Computed values

| Formula | Symmetry | expt. | Functional | Remark | Result |
|---|---|---|---|---|---|
| In2Pt2LaLi3 | R-3m, No. 166 | - | r2SCAN | - | shear modulus μ 14 GPa; modulus of elasticity 40 GPa |
| V2SnBr6 | P-31c, No. 163 | - | HSE06 | - | computed smallest direct band-gap energy E_g,dir 3.23 eV |
| Cd3TeSe2 | Imm2, No. 44 | - | HSE06 | - | net spin moment 0.00 Bohr magnetons per atom |
| ThAl2SrO6 (111) surface | P4/mmm, No. 123 | - | r2SCAN | - | γ_surf 1.63 J/m^2 |
| V7Ti16PdO40 | P-1, No. 2 | - | r²SCAN+U | the magnetic order is undecided | net spin moment 0.00 Bohr magnetons per atom |
| NaSiSe2 (100) surface | P2/c, No. 13 | - | r2SCAN | - | ionisation energy 4.26 eV |
| Ti5Mo2Zn2C6 | R-3m | - | r2SCAN | - | net spin moment 0.00 Bohr magnetons per atom |
| ScHf2Ti6N11 | Cm | - | r2SCAN | - | net spin moment 0.00 Bohr magnetons per atom |
| Ru2BaO6 | P-31m, No. 162 | - | a learned potential, on slabs that it relaxed and DFT didn't | - | average surface energy of the equilibrium crystal shape from slabs relaxed with a machine-learned potential rather than DFT 0.72 J/m^2; area fraction of the dominant facet family in the Wulff shape (MLIP-relaxed slabs, no DFT relaxation) 44 %; flatness of the Wulff polyhedron based on surface slabs relaxed only with a machine-learned force field 1.05; elongation of the equilibrium crystal shape from slabs relaxed with a machine-learned potential rather than DFT 1; ECS sphericity from MLFF-relaxed slabs without DFT relaxation 0.96 |
| AgBOS | P21, No. 4 | - | r²SCAN+rVV10 | - | net spin moment 0.00 Bohr magnetons per atom |
| CaY2O4 | Pnma | - | r2SCAN | - | cell volume per atom 13.8 Å³/atom |
| CuAg2PO4 | P1, No. 1 | - | r2SCAN | - | shear modulus μ 22 GPa; modulus of elasticity 60 GPa |
| Nb4ErSe8 | P63/mmc, No. 194 | - | r²SCAN+rVV10 | 4f moments left out | maximum local magnetic moment 0.20 Bohr magnetons; net magnetization 0.00 T; abs(P(E_F)) 0.00 %; energy of the lowest non-ferromagnetic order relative to the ferromagnetic state -3 meV per magnetic atom |
| CaAl2SiO4(OH)4 | I41/a | - | r2SCAN | - | shear modulus μ 65 GPa; modulus of elasticity 161 GPa |
| La4Sb2O | I4/mmm | - | r²SCAN+rVV10 | - | net spin moment 0.00 Bohr magnetons per atom |
| OsErHoB6 | Pbam, No. 55 | - | r²SCAN+rVV10 | - | formation energy -0.79 eV atom⁻¹ |
| Mo2NbO8F | P21/m, No. 11 | - | HSE06+D3 | - | net spin moment 0.00 Bohr magnetons per atom |
| Bi3Mn2SbSeS7 | Cm | - | r²SCAN+rVV10 | - | shear modulus μ 17 GPa; modulus of elasticity 45 GPa |
| AgYS2 (100) surface | Pnma, No. 62 | - | r2SCAN | - | ionisation energy 6.32 eV |
| CoMoB | Pnma, No. 62 | - | r2SCAN | - | computed VBM–CBM gap 0.00 eV |
| W2AlB2 | Pmmn | - | r2SCAN | - | crystallographic density D_x 12.51 g cm⁻³; E_compound − E_competing phases 9 meV/atom; cohesion energy 6.72 eV atom⁻¹; DOS at the Fermi level 0.23 per eV per atom |
| K8Sr8BiV7O32 | P1 | - | r2SCAN | - | formation energy -2.73 eV atom⁻¹ |
| AgSbSe2 | R-3m | AgSbSe2 (Fm-3m): formation enthalpy -0.236 eV/atom (298 K, EMF) | r²SCAN+rVV10 | - | formation energy -0.22 eV atom⁻¹ |
| Nb5Ru3O16 | P1, No. 1 | - | r2SCAN | - | formation energy -2.31 eV atom⁻¹ |